DFT results

Calculations on Cl3 Cu1 Mn1 [R-3] with r2SCAN+U+rVV10 yield a mass per unit volume of 3.58 g/cm3 and a formation energy ΔE_cp relative to the most competing phases of 18 meV atom⁻¹.

With r²SCAN, we obtain for Ba5Al9 [R-3m] a mass per unit volume of 3.94 g/cm3, a formation energy ΔE_cp relative to the most competing phases of 21 meV atom⁻¹, an E_coh of 3.31 eV/atom and a Fermi-level density of states of 0.35 per eV per atom.

With r²SCAN, we obtain for C5 Ca4 Ni3 [C2/m] a mass per unit volume of 3.54 g/cm3, a formation energy ΔE_cp relative to the most competing phases of -23 meV atom⁻¹, an E_coh of 5.29 eV/atom and a Fermi-level density of states of 0.20 per eV per atom.

Calculations on cubic AgIn5S8 with r2SCAN+rVV10 yield a mass per unit volume of 4.90 g/cm3, a formation energy ΔE_cp relative to the most competing phases of -21 meV atom⁻¹ and an E_coh of 3.64 eV/atom. When AgIn5S8 (spinel, Fd-3m) is measured, the density is 4.85 g/cm³ (directly measured, not X-ray).

Calculations on Co7 Si6 Zr4 [Im-3m] with r²SCAN yield a mass per unit volume of 6.89 g/cm3, a formation energy ΔE_cp relative to the most competing phases of 22 meV atom⁻¹, an E_coh of 5.64 eV/atom and a Fermi-level density of states of 0.35 per eV per atom.

Calculations on O9 Sc4 Sr3 [R3] with r2SCAN+rVV10 yield a mass per unit volume of 4.49 g/cm3, a formation energy ΔE_cp relative to the most competing phases of 46 meV atom⁻¹ and an E_coh of 6.61 eV/atom.

Calculations on Ni9 Re7 [I4/mmm] with r²SCAN yield a mass per unit volume of 15.43 g/cm3, a formation energy ΔE_cp relative to the most competing phases of 167 meV atom⁻¹, an E_coh of 5.82 eV/atom and a Fermi-level density of states of 0.96 per eV per atom.

With r²SCAN, we obtain for P4 Ru1 Si4 [P1] a mass per unit volume of 3.70 g/cm3, a formation energy ΔE_cp relative to the most competing phases of -76 meV atom⁻¹ and an E_coh of 4.69 eV/atom.

With r²SCAN, we obtain for Ag1 Cd1 Cu1 Ge1 Se4 [I-4] a mass per unit volume of 5.66 g/cm3, a formation energy ΔE_cp relative to the most competing phases of 7 meV atom⁻¹ and an E_coh of 3.12 eV/atom.

Calculations on Al3 Co7 [P4/mmm] with r²SCAN yield a mass per unit volume of 7.28 g/cm3, a formation energy ΔE_cp relative to the most competing phases of 30 meV atom⁻¹, an E_coh of 4.68 eV/atom and a Fermi-level density of states of 0.69 per eV per atom.

With r²SCAN, we obtain for Ba4 Ga1 O1 [P21/m] a mass per unit volume of 4.23 g/cm3, a formation energy ΔE_cp relative to the most competing phases of 37 meV atom⁻¹, an E_coh of 3.36 eV/atom and a Fermi-level density of states of 0.17 per eV per atom.

With vdW-DF-cx, we obtain for MgGeAs2 [I-42d] a mass per unit volume of 4.14 g/cm3 and a formation energy ΔE_cp relative to the most competing phases of 35 meV atom⁻¹.